Computed values

B₅P₂AsSb₂ in R3m, #160, R3m order with 0% unlike pairs | HSE06 hybrid DFT | computed energy band gap 1.00 eV
Co4Ga3Al in R-3m, at 6 GPa | HSE06 hybrid DFT | computed energy band gap 0.00 eV
Mg2ZrNi4Ge in P4/mmm, on the lattice of Mg2ZrRh4Ge | r2SCAN meta-GGA | computed energy band gap 0.00 eV
SiSe₂ in P6₃/mmc, #194 | HSE06+D3(BJ) (remark: doubtful: it relaxed to a cell whose proportions differ from the given one's by over 8%) | computed energy band gap 0.00 eV; vs lab value: SiSe2 (phase not stated): band gap 2.4 eV
Nb₂Se₅ in Pmmn, #59 | mBEEF | computed energy band gap 0.59 eV
In₅CaO₈ in F4̄3m, #216, at 15 GPa | MS2 | computed energy band gap 0.00 eV
SnGa₂MgN₄ in Pmm2, #25 | r2SCANh | computed energy band gap 1.61 eV
InScYN₃ in Imm2, #44, +1.5% uniaxial strain along [001] | HSE06 hybrid DFT | computed energy band gap 2.21 eV